Computed values

HSE06 + SOC run on Pb(OH)Cl in C2/m, holes finished: thermopower at 300 K for a doping level of 1e+18 cm⁻³ = 586 uV/K, thermopower at 300 K for a doping level of 1e+19 cm⁻³ = 388 uV/K, thermopower at 300 K for a doping level of 1e+20 cm⁻³ = 194 uV/K, thermopower at 300 K for a doping level of 1e+21 cm⁻³ = 50 uV/K
r2SCAN + SOC run on orthorhombic Ru₂Si₃, electrons in the conduction band (remark: The undoped crystal's own electrons and holes change the coefficient by 10 μV/K or more up to 10¹⁸ per cm³ at 600 K and up to 10¹⁹ at 900 K, and the second set's often at heavier doping and lower temperature too. Those values, of which some even have their sign reversed, hang on the gap, and on giving electrons and holes the same relaxation time. HSE06 gives these bands a gap of 1.08 eV) finished: thermopower at 300 K for a doping level of 1e+18 cm⁻³ = -564 uV/K, thermopower at 300 K for a doping level of 1e+19 cm⁻³ = -367 uV/K, thermopower at 300 K for a doping level of 1e+20 cm⁻³ = -181 uV/K, thermopower at 300 K for a doping level of 1e+21 cm⁻³ = -43 uV/K
HSE06 + SOC run on Ba₂Cu₂O₃ in C2/m, electrons in the conduction band finished: thermopower at 300 K for a doping level of 1e+18 cm⁻³ = -606 uV/K, thermopower at 300 K for a doping level of 1e+19 cm⁻³ = -412 uV/K, thermopower at 300 K for a doping level of 1e+20 cm⁻³ = -251 uV/K, thermopower at 300 K for a doping level of 1e+21 cm⁻³ = -127 uV/K
HSE06 + SOC run on SrLaGa₃O₇ in Cmm2, electrons in the conduction band finished: thermopower at 300 K for a doping level of 1e+18 cm⁻³ = -374 uV/K, thermopower at 300 K for a doping level of 1e+19 cm⁻³ = -186 uV/K, thermopower at 300 K for a doping level of 1e+20 cm⁻³ = -56 uV/K
HSE06 + SOC run on ZnAlSbTe in R3m, electrons in the conduction band finished: thermopower at 300 K for a doping level of 1e+18 cm⁻³ = -311 uV/K, thermopower at 300 K for a doping level of 1e+19 cm⁻³ = -190 uV/K, thermopower at 300 K for a doping level of 1e+20 cm⁻³ = -127 uV/K, thermopower at 300 K for a doping level of 1e+21 cm⁻³ = -52 uV/K
r2SCAN + SOC run on Bi4Te5S in Cm, electrons (remark: The undoped crystal's own electrons and holes change the coefficient by 10 μV/K or more up to 10¹⁹ per cm³ at 300 K, up to 10¹⁹ at 600 K and up to 10²⁰ at 900 K, and the second set's often at heavier doping and lower temperature too. Those values hang on the gap, and on giving electrons and holes the same relaxation time. r2SCAN usually makes a gap too narrow. HSE06 gives these bands a gap of 0.04 eV) finished: thermopower at 300 K for a doping level of 1e+18 cm⁻³ = -41 uV/K, thermopower at 300 K for a doping level of 1e+19 cm⁻³ = -131 uV/K, thermopower at 300 K for a doping level of 1e+20 cm⁻³ = -51 uV/K
r2SCAN + SOC run on NaCl3 in Pnma, holes (remark: The holes are so heavy that they may hop rather than move in bands, which the calculation assumes) finished: thermopower at 300 K for a doping level of 1e+18 cm⁻³ = 746 uV/K, thermopower at 300 K for a doping level of 1e+19 cm⁻³ = 547 uV/K, thermopower at 300 K for a doping level of 1e+20 cm⁻³ = 350 uV/K, thermopower at 300 K for a doping level of 1e+21 cm⁻³ = 164 uV/K
r2SCAN + SOC run on CuRhS₂ in R3̄m, electrons in the conduction band (remark: The undoped crystal's own electrons and holes change the coefficient by 10 μV/K or more up to 10¹⁹ per cm³ at 900 K, and the second set's often at heavier doping and lower temperature too. Those values hang on the gap, and on giving electrons and holes the same relaxation time. r2SCAN usually makes a gap too narrow. HSE06 gives these bands a gap of 1.65 eV) finished: thermopower at 300 K for a doping level of 1e+18 cm⁻³ = -519 uV/K, thermopower at 300 K for a doping level of 1e+19 cm⁻³ = -323 uV/K, thermopower at 300 K for a doping level of 1e+20 cm⁻³ = -144 uV/K, thermopower at 300 K for a doping level of 1e+21 cm⁻³ = -42 uV/K
r2SCAN + SOC run on Li₂W₂O₇ in P1̄, electrons in the conduction band (remark: The electrons are so heavy that they may hop rather than move in bands, which the calculation assumes) finished: thermopower at 300 K for a doping level of 1e+18 cm⁻³ = -700 uV/K, thermopower at 300 K for a doping level of 1e+19 cm⁻³ = -502 uV/K, thermopower at 300 K for a doping level of 1e+20 cm⁻³ = -306 uV/K, thermopower at 300 K for a doping level of 1e+21 cm⁻³ = -123 uV/K
r2SCAN + SOC run on RbAuCl₄ in C2/c, p-type transport (remark: The holes are so heavy that they may hop rather than move in bands, which the calculation assumes) finished: thermopower at 300 K for a doping level of 1e+18 cm⁻³ = 734 uV/K, thermopower at 300 K for a doping level of 1e+19 cm⁻³ = 536 uV/K, thermopower at 300 K for a doping level of 1e+20 cm⁻³ = 341 uV/K, thermopower at 300 K for a doping level of 1e+21 cm⁻³ = 158 uV/K
HSE06 + SOC run on pyrite-type MgSe2 in Pa-3, holes finished: thermopower at 300 K for a doping level of 1e+18 cm⁻³ = 631 uV/K, thermopower at 300 K for a doping level of 1e+19 cm⁻³ = 433 uV/K, thermopower at 300 K for a doping level of 1e+20 cm⁻³ = 237 uV/K, thermopower at 300 K for a doping level of 1e+21 cm⁻³ = 70 uV/K
r2SCAN + SOC run on Sr2(CN2)F2 in P-3m1, holes (remark: The holes are so heavy that they may hop rather than move in bands, which the calculation assumes) finished: thermopower at 300 K for a doping level of 1e+18 cm⁻³ = 861 uV/K, thermopower at 300 K for a doping level of 1e+19 cm⁻³ = 662 uV/K, thermopower at 300 K for a doping level of 1e+20 cm⁻³ = 464 uV/K, thermopower at 300 K for a doping level of 1e+21 cm⁻³ = 267 uV/K
HSE06 + SOC run on double perovskite NaLaMgWO₆ in C2/m, p-type transport finished: thermopower at 300 K for a doping level of 1e+18 cm⁻³ = 734 uV/K, thermopower at 300 K for a doping level of 1e+19 cm⁻³ = 536 uV/K, thermopower at 300 K for a doping level of 1e+20 cm⁻³ = 339 uV/K, thermopower at 300 K for a doping level of 1e+21 cm⁻³ = 152 uV/K
HSE06 + SOC run on RbGaCl₄ in Pnma, electrons in the conduction band finished: thermopower at 300 K for a doping level of 1e+18 cm⁻³ = -411 uV/K, thermopower at 300 K for a doping level of 1e+19 cm⁻³ = -220 uV/K, thermopower at 300 K for a doping level of 1e+20 cm⁻³ = -73 uV/K, thermopower at 300 K for a doping level of 1e+21 cm⁻³ = -30 uV/K
r2SCAN + SOC run on BaAgNbS₄ in P2₁/m, p-type transport finished: thermopower at 300 K for a doping level of 1e+18 cm⁻³ = 614 uV/K, thermopower at 300 K for a doping level of 1e+19 cm⁻³ = 416 uV/K, thermopower at 300 K for a doping level of 1e+20 cm⁻³ = 227 uV/K, thermopower at 300 K for a doping level of 1e+21 cm⁻³ = 86 uV/K
HSE06 + SOC run on Tl2PbMo2O8 in R-3m, electrons finished: thermopower at 300 K for a doping level of 1e+18 cm⁻³ = -611 uV/K, thermopower at 300 K for a doping level of 1e+19 cm⁻³ = -413 uV/K, thermopower at 300 K for a doping level of 1e+20 cm⁻³ = -216 uV/K, thermopower at 300 K for a doping level of 1e+21 cm⁻³ = -47 uV/K
HSE06 + SOC run on SbAs3Se6 in P21/m, holes finished: thermopower at 300 K for a doping level of 1e+18 cm⁻³ = 542 uV/K, thermopower at 300 K for a doping level of 1e+19 cm⁻³ = 345 uV/K, thermopower at 300 K for a doping level of 1e+20 cm⁻³ = 160 uV/K, thermopower at 300 K for a doping level of 1e+21 cm⁻³ = 19 uV/K
r2SCAN + SOC run on AuAsSe in Pca2₁, electrons in the conduction band (remark: The undoped crystal's own electrons and holes change the coefficient by 10 μV/K or more up to 10¹⁸ per cm³ at 600 K and up to 10¹⁹ at 900 K, and the second set's often at heavier doping and lower temperature too. Those values hang on the gap, and on giving electrons and holes the same relaxation time. r2SCAN usually makes a gap too narrow. HSE06 gives these bands a gap of 0.71 eV) finished: thermopower at 300 K for a doping level of 1e+18 cm⁻³ = -422 uV/K, thermopower at 300 K for a doping level of 1e+19 cm⁻³ = -230 uV/K, thermopower at 300 K for a doping level of 1e+20 cm⁻³ = -78 uV/K, thermopower at 300 K for a doping level of 1e+21 cm⁻³ = -29 uV/K
r2SCAN + SOC run on Sr₃SeO₆ in P2₁/c, p-type transport (remark: The holes are so heavy that they may hop rather than move in bands, which the calculation assumes) finished: thermopower at 300 K for a doping level of 1e+18 cm⁻³ = 780 uV/K, thermopower at 300 K for a doping level of 1e+19 cm⁻³ = 582 uV/K, thermopower at 300 K for a doping level of 1e+20 cm⁻³ = 384 uV/K, thermopower at 300 K for a doping level of 1e+21 cm⁻³ = 191 uV/K
r2SCAN + SOC run on Zn₂TiO₄ in Imma, electrons in the conduction band finished: thermopower at 300 K for a doping level of 1e+18 cm⁻³ = -506 uV/K, thermopower at 300 K for a doping level of 1e+19 cm⁻³ = -311 uV/K, thermopower at 300 K for a doping level of 1e+20 cm⁻³ = -139 uV/K, thermopower at 300 K for a doping level of 1e+21 cm⁻³ = -56 uV/K
r2SCAN + SOC run on AgIn₃As₂S₂ in P4̄m2, p-type transport (remark: The undoped crystal's own electrons and holes change the coefficient by 10 μV/K or more up to 10¹⁸ per cm³ at 300 K, up to 10¹⁹ at 600 K and up to 10²⁰ at 900 K, and the second set's often at heavier doping and lower temperature too. Those values, of which some even have their sign reversed, hang on the gap, and on giving electrons and holes the same relaxation time. r2SCAN usually makes a gap too narrow. HSE06 gives these bands a gap of 0.66 eV) finished: thermopower at 300 K for a doping level of 1e+18 cm⁻³ = 480 uV/K, thermopower at 300 K for a doping level of 1e+19 cm⁻³ = 327 uV/K, thermopower at 300 K for a doping level of 1e+20 cm⁻³ = 158 uV/K, thermopower at 300 K for a doping level of 1e+21 cm⁻³ = 52 uV/K
r2SCAN + SOC run on C₆H₁₅NO₈ in P2₁, electrons in the conduction band (remark: The electrons are so heavy that they may hop rather than move in bands, which the calculation assumes) finished: thermopower at 300 K for a doping level of 1e+18 cm⁻³ = -722 uV/K, thermopower at 300 K for a doping level of 1e+19 cm⁻³ = -523 uV/K, thermopower at 300 K for a doping level of 1e+20 cm⁻³ = -325 uV/K, thermopower at 300 K for a doping level of 1e+21 cm⁻³ = -125 uV/K
r2SCAN + SOC run on LiAuF6 in R-3, holes (remark: The holes are so heavy that they may hop rather than move in bands, which the calculation assumes) finished: thermopower at 300 K for a doping level of 1e+18 cm⁻³ = 810 uV/K, thermopower at 300 K for a doping level of 1e+19 cm⁻³ = 611 uV/K, thermopower at 300 K for a doping level of 1e+20 cm⁻³ = 413 uV/K, thermopower at 300 K for a doping level of 1e+21 cm⁻³ = 217 uV/K
r2SCAN + SOC run on PbTa2V2O11 in R-3m, holes finished: thermopower at 300 K for a doping level of 1e+18 cm⁻³ = 636 uV/K, thermopower at 300 K for a doping level of 1e+19 cm⁻³ = 438 uV/K, thermopower at 300 K for a doping level of 1e+20 cm⁻³ = 246 uV/K, thermopower at 300 K for a doping level of 1e+21 cm⁻³ = 123 uV/K